Computed values

indium arsenide (space group F-43m, cubic), [111] tensile deformation with full transverse and shear relaxation
functional: DFT-r2SCAN
lateral strain ε_lat parallel to [1-10] at 15% axial extension: -2.0 %
lateral strain ε_lat parallel to [1-10] at 16.4% axial extension: -2.0 %
lateral strain ε_lat parallel to [1-10] at 17.5% axial extension: -2.0 %
lateral strain ε_lat parallel to [1-10] at 18.8% axial extension: -1.9 %
lateral strain ε_lat parallel to [1-10] at 20% axial extension: -1.8 %

F/a-SiO2 at 4.1 F atoms nm⁻², O atom (in Cl3MoO; bonded to Mo) of reacted MoOCl4 (split into Cl3MoO (on O) and Cl (on Si)), adsorbate coverage of 0.69 per nm²
functional: r2SCAN ΔSCF on r2SCAN+rVV10 geometries
remark: not checked against measurements; one small patch, and a learned potential made the glass; the surface is metastable, as it has a lower form; other products may be lower
E_B(O 1s) − E_B(O 1s, O bonded to Mo in MoOCl4 gas): -0.70 eV
O 1s binding-energy shift excluding final-state relaxation, relative to O bound to Mo in gaseous MoOCl4: -0.03 eV
O 1s BE shift due to final-state effects, referenced to O bound to Mo in MoOCl4 vapor: -0.67 eV

diamond cubic Si (space group Fd-3m), Al on Si's site next to interstitial Cu, charge 0, atom: Al with 1 Cu at 2.37 Å and 4 Si at 2.37 to 2.48 Å, part of the defect
functional: r2SCAN ΔSCF
remark: such values missed their lab check, which had only other elements; one k-point can split like atoms by about 0.3 eV
Al 2p XPS chemical shift vs. Al on the Si site (q = -1): 0.64 eV
initial-state contribution to the Al 2p core-level shift relative to substitutional Al on the Si site in charge state -1: 0.65 eV
core-hole screening contribution to the Al 2p binding-energy shift with respect to substitutional Al_Si with charge -1: -0.01 eV

wurtzite AlN with Gd on 33.3% of the cation sites, (0001) film at -1% biaxial strain, one quasi-random Al32Gd16N48 cell
functional: DFT-r2SCAN
remark: not checked against measurements
piezoelectrically stiffened longitudinal sound velocity along the c axis: 6.98 km/s

reaction Ti(cyclo[CCHCHCHCHCH])* → Ti* + cyclo[CCHCHCHCHCH]* on Si-terminated C54-TiSi2(111)
functional: harmonic transition-state theory on rev-vdW-DF2
remark: this method missed its lab check on barriers; only an estimate, as no saddle converged
log10(k_1/s⁻¹), forward step, T = 200 °C: 1.9
log10(k_1/s⁻¹), forward step, T = 300 °C: 4.0
log10(k_1/s⁻¹), forward step, T = 400 °C: 5.4
log10 of the reverse reaction rate per site in s⁻¹ at unit coverages and 300 °C: 11.8

outward diffusion of O at the Ta(110) surface, 1.6 O atoms/nm², from its most stable site up to 2.15 Å deep to that on the surface
functional: RPBE + harmonic transition-state theory on rescaled rev-vdW-DF2 geometries and vibrations
log₁₀[k(200 °C)/s⁻¹]: 11.9
log₁₀[k(300 °C)/s⁻¹]: 12.1
log₁₀[k(400 °C)/s⁻¹]: 12.2

gas-phase reaction Zr(iPr)(NMe2)3 → ZrH(NMe2)3 + propene
functional: r2SCAN-D4//PBE0-D3(BJ)
remark: not checked against measurements
298 K reaction enthalpy: 101.0 kJ/mol

Mo(110), with half a layer of O in threefold hollows (2×1), C atom (bonded to 2 H, C and S) of intact adsorbed EtSH, coverage 0.89 per nm²
functional: RPBE ΔSCF on r2SCAN+rVV10 geometries
remark: its lab check passed, but had no case like this; at best metastable, as a reacted form is lower
C 1s XPS peak position on a Fermi-referenced binding-energy scale calibrated with one measured line: 285.43 eV

oP10-chromium tetraboride, DFT-r2SCAN optimised structure, c_0 < a_0 < b_0
functional: r2SCAN + Boltzmann transport with a constant mean free path
remark: this method missed its lab check; the bands' parts of the mean Hall coefficient nearly cancel, so unequal scattering could change even its sign; so anisotropic that a polycrystal's value can lie far from the mean
ordinary Hall effect (OHE) coefficient in a weak a-axis magnetic field at 295 K (negative for electrons): -0.072 ×10⁻¹⁰ m³/C
ordinary R_H (B ∥ b, B → 0, 295 K): -25.5 ×10⁻¹⁰ m³/C
low-field ordinary Hall coefficient R_H at 295 K for B ∥ c: 7.71 ×10⁻¹⁰ m³/C
orientation-averaged normal Hall coefficient at 295 K (low field, negative for n-type conduction): -5.94 ×10⁻¹⁰ m³/C

H2SO3(aq), singlet, protonated at O ×2; ligand, in any protonation state: sulfite
functional: ωB97M-V/SMD//B3LYP-D4 with 12 explicit outer waters
average combined charge of the outer solvating waters in the intrinsic atomic orbital scheme: 0.18 e

wurtzite gallium nitride, interstitial Ru atom, charge +2, atom: Ru with 6 N at 2.21 to 2.25 Å and 6 Ga at 2.30 to 2.73 Å, part of the defect
functional: DFT-r2SCAN
Ru Bader charge q (ground state): 0.65 e

C2H5(ads) → CH3CH(ads) + H(ads) on Si-terminated NiSi2(111)
functional: rev-vdW-DF2
d_TS(C-H), breaking bond: 1.78 Å
imaginary frequency of the transition state (magnitude, rigid slab): 612 cm^-1
total net Bader charge of the adsorbed species in the TS geometry: -1.00 e
ZPE correction to the forward barrier: -0.17 eV

wurtzite ZnO (space group P63mc), C on O's site, charge -1, spin 1/2, about C1 symmetry, nucleus: Zn with 1 C at 1.96 Å and 3 O at 1.98 to 2.03 Å, 1.96 Å from the atom with the most spin
functional: r2SCAN on HSE06 geometries
C_Q(⁶⁷Zn): -14.2 MHz
local spin population from Voronoi analysis: 0.069 electrons

one Ni atom on free-standing monolayer h-BN with a four-atom hole (one N and its three neighbours)
functional: rev-vdW-DF2 on r2SCAN+rVV10 geometries
remark: the same calculation in r2SCAN+rVV10 missed its lab check
E_b at the lowest-energy site, relative to the free atom (positive = bound): 6.02 eV
relative energy of the permeation transition state (reference: isolated atom): -5.99 eV
most favorable site energy, adatom on the perfect sheet as reference: -4.91 eV
saddle-point energy for permeation through the sheet, relative to an adatom on the pristine sheet: -4.88 eV

reaction SiH(OSiH3)2-SiH3 + OH⁻ (Si-Si cleavage, aqueous, Si native oxide cluster model), 3 additional explicit H₂O, etchant at 1 mol L⁻¹, associative reaction path
functional: LC-ωPBE-D3(BJ)/SMD//B3LYP-D4
remark: this method missed its lab check
ΔG of the reactant complex vs. separated reactants (25 °C): 43.9 kJ/mol
relative free energy ΔG of the adduct IM1 at 25 °C (separated reactants taken as zero): 0.9 kJ/mol
Gibbs free energy ΔG at 25 °C of the second transition state, in which the Si–Si bond breaks, referenced to infinitely separated reactants: 30.1 kJ/mol
ΔG(separated reactants → Int2) at 25 °C, with the bond cleaved and a new substituent on the central atom: 4.1 kJ/mol
ΔG_PC relative to isolated reactants (T = 25 °C): -122.4 kJ/mol

interstitially incorporated Au in amorphous As2Se3, net charge -1, mean of per-cell minimum-energy sites
functional: DFT-r2SCAN
remark: this method missed its lab check; a learned potential made the glass; the guest binds to a flaw of the glass in some cells
NN distance around Au: 2.42 Å